Calculated properties

F trapped at a vacancy in W (Pm-3n) (the lowest of the inequivalent W sites) was studied in r²SCAN+rVV10 on rescaled r²SCAN geometries (remark: not checked against measurements), where its log10 of the vacancies per host atom needed to trap half of the F (100 °C) equals -46.6, its log10 of the vacancies per host atom needed to trap half of the F (400 °C) equals -26.1 and its log10 of the vacancies per host atom needed to trap half of the F (800 °C) equals -16.5. Within r²SCAN, the bound F–vacancy pair, with the vacancy on the Al site, in copper dialuminide (CuAl2) (No. 140) (remark: not checked against measurements) is found to have a log10 of the vacancies per host atom needed to trap half of the F (100 °C) of -10.3, a log10 of the vacancies per host atom needed to trap half of the F (400 °C) of -6.1 and a log10 of the vacancies per host atom needed to trap half of the F (800 °C) of -4.1. Within PBEsol on rescaled r²SCAN geometries, the bound F–vacancy pair, with the vacancy on the Ru site, in ruthenium aluminide (RuAl) (No. 221) (remark: not checked against measurements) is found to have a log10 of the vacancies per host atom needed to trap half of the F (100 °C) of -43.2, a log10 of the vacancies per host atom needed to trap half of the F (400 °C) of -24.3 and a log10 of the vacancies per host atom needed to trap half of the F (800 °C) of -15.6. Within r²SCAN+rVV10 on rescaled r²SCAN geometries, the bound F–vacancy pair, with the vacancy on the N site, in tantalum nitride (TaN) (No. 189) (remark: not checked against measurements) is found to have a log10 of the vacancies per host atom needed to trap half of the F (100 °C) of -3.5, a log10 of the vacancies per host atom needed to trap half of the F (400 °C) of -2.4 and a log10 of the vacancies per host atom needed to trap half of the F (800 °C) of -2.0. The bound F–vacancy pair, with the vacancy on the Nb site, in niobium trialuminide (NbAl3) (No. 139) was studied in PBEsol on rescaled r²SCAN geometries (remark: not checked against measurements), where its log10 of the vacancies per host atom needed to trap half of the F (100 °C) equals -33.5, its log10 of the vacancies per host atom needed to trap half of the F (400 °C) equals -19.1 and its log10 of the vacancies per host atom needed to trap half of the F (800 °C) equals -12.4. The bound F–vacancy pair, with the vacancy on the Au site, in purple plague (AuAl2) (No. 225) was studied in RPBE on rescaled r²SCAN geometries (remark: not checked against measurements), where its log10 of the vacancies per host atom needed to trap half of the F (100 °C) equals -21.9, its log10 of the vacancies per host atom needed to trap half of the F (400 °C) equals -12.2 and its log10 of the vacancies per host atom needed to trap half of the F (800 °C) equals -7.7.